CaTiS₃ (calcium titanium sulfide) (#1) was studied in r2SCAN meta-GGA, where its slope of E_g versus pressure equals -83.8 meV/GPa, its computed hydrostatic deformation potential of the gap (dE_g/dlnV) equals 2.79 eV, its computed rate of change of the minimum vertical gap with the natural logarithm of volume equals 2.71 eV and its bulk modulus (K) equals 33.3 GPa. ZnNi3B4O10 (P1) was studied in r2SCAN+U, where its slope of E_g versus pressure equals 20.8 meV/GPa, its computed hydrostatic deformation potential of the gap (dE_g/dlnV) equals -2.84 eV, its computed rate of change of the minimum vertical gap with the natural logarithm of volume equals -3.15 eV, its normalized volume derivative of the magnetic moment, (V/M)(dM/dV) equals 0.01 and its bulk modulus (K) equals 136 GPa.